DFT-PBEsol run on P42/nmc-phase HfO₂ with 6.25% Si on the cation sublattice, dopants filling neighbouring cation planes one by one, the planes normal to the c axis of the polar phase, stress-free, Hf30Si2O64 cell (remark: the same calculation in r2SCAN+rVV10 missed its lab check; the tetragonal cell is distorted, and is tetragonal only on average; the cell is held, and may deform if free; linear only in small fields) finished: εr^S (static, mean) = 38.2, lowest principal static dielectric constant at constant strain = 20.7, middle eigenvalue of the static dielectric tensor at fixed strain = 39.1, largest principal static dielectric constant at fixed strain = 54.9
ωB97X-D3(BJ) run on gaseous ZrS2⁻, doublet, anion of: zirconium disulfide finished: harmonic normal-mode frequency no. 1 of 3 counted from the lowest = 126 cm⁻¹, harmonic normal-mode frequency no. 2 of 3 counted from the lowest = 502 cm⁻¹, harmonic normal-mode frequency no. 3 of 3 counted from the lowest = 505 cm⁻¹
rev-vdW-DF2//r2SCAN+rVV10 run on AlMe2(OiPr) adsorbed on Si(100)-(2×1), with one F on each dimer atom, coverage 0.85 per nm², reacted: AlC5H13OF (with F from the surface, on Si) (remark: not checked against measurements; counts from the monomer, though the vapour can be largely dimers; other products may be lower) finished: reactive chemisorption energy, gas-phase reference (negative = exothermic) = -1.79 eV
HISS run on substitutional H on an O site (H_O) in low-density amorphous InGaZnO₄ (5.53 g/cm³), mean over sites, Fermi level at the conduction band minimum, against ½O2 and ½H2 (remark: a learned potential made the glass; not checked against measurements) finished: formation energy at charge +1 = 3.63 eV
r2SCAN with HSE06 band edges run on WO₃ [P2₁/c], S at the O position (S_O), on the 4e site with 2 W neighbours at a mean 1.97 Å (remark: a lower state may be missing; the host's gap is unsure) finished: transition level (4+/0) above Ev = 2.23 eV, transition level (4+/0) below Ec = 0.88 eV
r2SCAN+rVV10 run on Mo(110) with half a monolayer of O adsorbed at three-fold hollows in a (2×1) pattern, Si atom (in C3H9Si; bonded to 3 C, and to O of the surface) of reacted SiMe3Cl (split into C3H9Si (on O) and Cl (on Mo)), coverage 0.89 per nm² (remark: other products may be lower) finished: min. Si-C bond distance = 1.85 Å, Si-C bond length (max) = 1.86 Å, adsorbate–substrate bond distance d(Si–O) = 1.72 Å, vertical position with respect to the top non-H surface atom prior to adsorption = 2.0 Å
r2SCAN+rVV10 run on methyl-terminated amorphous SiO₂ with residual OH (2.8 Si-CH₃ and 1.4 OH per nm²), a model of SiOCH, AlCl3 adsorbed, 1.45 nm² cell (remark: one patch of a glass that a learned potential made; the slab may have a lower form) finished: change in the surface-normal dipole moment per cell on adsorption, positive if its positive end is on the vacuum side = -0.51 e Å, ZPVE contribution to the adsorption energy = 0.05 eV, entropy change on adsorption (harmonic approximation, 250 °C, 1 bar) = -170 J/(mol K)
DFT (r2SCAN) run on 4H-SiC, C–vacancy defect pair (C_Si–Va_Si), 4H polytype, charge -1, Cs symmetry (remark: the ground state's spin is unsure) finished: minimum C-C bond distance at the defect site = 1.575 Å, net spin magnetic moment = 3 μ_B